Computed values

## MgHgO₂ (R3̄m)
DFT-PBEsol results
lowest zone-center optical phonon frequency (negative if imaginary): 128.5 cm-1
mean electronic dielectric constant ε∞: 5.399
direction-averaged lattice contribution to the thermal conductivity at room temperature: 21.21 W m-1 K-1
lattice thermal conductivity perpendicular to the c axis at room temperature: 18.15 W m-1 K-1
c-axis lattice thermal conductivity at room temperature: 27.33 W m-1 K-1
directionally averaged lattice thermal conductivity at room temperature without isotope scattering: 21.70 W m-1 K-1

## In₂GaAlP₃Sb (Cm), +2% biaxial strain in the (001) plane
DFT-PBEsol results
lowest zone-center optical phonon frequency (negative if imaginary): 57.78 cm-1

## VTe2 (P-3m1)
DFT (LDA) results
remark: doubtful
lowest zone-center optical phonon frequency (negative if imaginary): 111.0 cm-1

## Ba₆Sr₂MgCa₃ (Imm2), +1.5% uniaxial strain along [100]
DFT-PBEsol results
lowest zone-center optical phonon frequency (negative if imaginary): 20.06 cm-1